compound & symmetry & system & theory & result & experimental value \\
\hline
LaMnFeCrN$_{4}$ & No. 1 & no spin & r²SCAN & density ρ 6.36 g/cm³; cohesion energy 4.75 eV/atom; D(E$_{F}$) 0.726 per eV per atom & - \\
Ag3 Cl6 Ru1 & P6$_{3}$/m & - & r²SCAN+rVV10 & density ρ 4.98 g/cm³; energy above the lowest-energy combination of other phases 17 meV/atom; cohesion energy 3.12 eV/atom & - \\
TlAu$_{3}$Se$_{2}$ & No. 164 & - & r²SCAN+rVV10 & density ρ 10.05 g/cm³; energy above the lowest-energy combination of other phases 101 meV/atom; cohesion energy 3.28 eV/atom & - \\
tephroite (Mn$_{2}$SiO$_{4}$) & - & - & r²SCAN & density ρ 4.17 g/cm³; energy above the lowest-energy combination of other phases -12 meV/atom; cohesion energy 5.63 eV/atom & density = 4.1 g/cm³ (293 K) \\
Pd$_{5}$Hg$_{3}$Cd$_{5}$S$_{3}$ & No. 47 & - & r²SCAN+rVV10 & density ρ 9.93 g/cm³; energy above the lowest-energy combination of other phases 146 meV/atom; cohesion energy 2.89 eV/atom; D(E$_{F}$) 0.28 per eV per atom & - \\
NaZnBi6 & P6/mmm & - & r²SCAN & density ρ 9.03 g/cm³; energy above the lowest-energy combination of other phases 176 meV/atom; cohesion energy 1.96 eV/atom; D(E$_{F}$) 0.40 per eV per atom & - \\
Ti$_{2}$RuO$_{6}$ & No. 113 & - & r²SCAN & density ρ 5.17 g/cm³; energy above the lowest-energy combination of other phases 18 meV/atom; cohesion energy 6.23 eV/atom; D(E$_{F}$) 0.12 per eV per atom & - \\
Bi$_{2}$Pa$_{2}$NpHfO$_{12}$ & No. 8 & - & HSE & density ρ 10.42 g/cm³; energy above the lowest-energy combination of other phases 41 meV/atom & - \\
wurtzite BeSe & - & - & r²SCAN+rVV10 & density ρ 4.28 g/cm³; cohesion energy 4.23 eV/atom & BeSe (F-43m): cohesive energy = 725 kJ/mol (heats of formation); BeSe (sphalerite, F-43m): density = 4.315 g/cm³ \\
NiAlSb & P4/nmm & - & r²SCAN+rVV10 & density ρ 6.76 g/cm³; energy above the lowest-energy combination of other phases 236 meV/atom; cohesion energy 4.03 eV/atom; D(E$_{F}$) 0.29 per eV per atom & - \\
Sr$_{5}$VSb$_{4}$ & No. 36 & - & r²SCAN & density ρ 4.25 g/cm³; energy above the lowest-energy combination of other phases 170 meV/atom; cohesion energy 3.34 eV/atom; D(E$_{F}$) 0.05 per eV per atom & - \\
K3SrNb2Mo2O12 & Fdd2 & - & r²SCAN & density ρ 5.13 g/cm³; energy above the lowest-energy combination of other phases 8 meV/atom; cohesion energy 5.75 eV/atom; D(E$_{F}$) 0.07 per eV per atom & - \\
TiRuO$_{4}$ & No. 31 & - & r²SCAN+U & density ρ 5.59 g/cm³; energy above the lowest-energy combination of other phases 36 meV/atom & - \\
Ca$_{3}$Zn$_{2}$S$_{5}$ & No. 62 & - & r²SCAN & density ρ 3.12 g/cm³; energy above the lowest-energy combination of other phases 76 meV/atom; cohesion energy 4.18 eV/atom & - \\
CuInAlTe$_{4}$ & No. 82 & - & r²SCAN+rVV10 & density ρ 5.55 g/cm³; energy above the lowest-energy combination of other phases 51 meV/atom; cohesion energy 3.26 eV/atom; D(E$_{F}$) 0.73 per eV per atom & - \\
Re$_{2}$RuZn$_{2}$P$_{3}$ & No. 11 & - & r²SCAN+rVV10 & density ρ 9.83 g/cm³; energy above the lowest-energy combination of other phases 394 meV/atom; cohesion energy 4.59 eV/atom; D(E$_{F}$) 0.40 per eV per atom & - \\